{"compound": "Ta2NbRu6Pt3", "space_group": "C2/m", "system": "at 4 GPa", "method": "DFT-LDA", "density of states within about 0.4 eV of the Fermi level [states/eV per atom]": 0.734}
{"compound": "Hf6 In2 Mo3 Tl1", "space_group": "Cmmm", "method": "GGA-PBEsol", "density of states within about 0.4 eV of the Fermi level [states/eV per atom]": 0.575, "shear modulus (Hill average) [GPa]": 56.17, "Young's modulus (Hill average) [GPa]": 147.8, "highest zone-centre vibration of the computed cell [cm⁻¹]": 208.8, "energy of mixing from Hf2MoIn and Hf2MoTl in the P4/mmm structure [meV/atom]": 1.027, "Poisson's ratio (Hill average)": 0.316}
{"compound": "Al5 Ti1", "space_group": "R-3c", "method": "AM05", "density of states within about 0.4 eV of the Fermi level [states/eV per atom]": 0.611}
{"compound": "Cu3 Mo1 N4", "space_group": "Pmn21", "method": "r2SCAN meta-GGA", "density of states within about 0.4 eV of the Fermi level [states/eV per atom]": 0.713}
{"compound": "Cu8 Nb1 Ta1 Ti2", "space_group": "C2/m", "system": "+2% biaxial strain in the (010) plane, other dimensions held", "method": "r²SCAN+SOC", "density of states within about 0.4 eV of the Fermi level [states/eV per atom]": 0.436}
{"compound": "As1 Ca2 Ge4 P3", "space_group": "Pm", "method": "rVV10", "density of states within about 0.4 eV of the Fermi level [states/eV per atom]": 0.094, "shear modulus (Hill average) [GPa]": 34.41, "Young's modulus (Hill average) [GPa]": 83.00, "highest zone-centre vibration of the computed cell [cm⁻¹]": 293.0, "energy of mixing from CaGe2P2 and CaGe2As2 in the R-3m structure [meV/atom]": 3.444, "Poisson's ratio (Hill average)": 0.206}
{"compound": "Hg1 Se1", "space_group": "C2/m", "method": "DFT-LDA", "density of states within about 0.4 eV of the Fermi level [states/eV per atom]": 0.359}
{"compound": "Co1 Mg4 Ni1 Sc4", "space_group": "Cmmm", "method": "SOGGA11", "density of states within about 0.4 eV of the Fermi level [states/eV per atom]": 0.724, "spin polarisation near the Fermi level [%]": -2.11, "largest spin moment on one atom [μB]": 0.330, "energy of mixing from Mg2Sc2Co and Mg2Sc2Ni in the I4/mmm structure [meV/atom]": 3.818}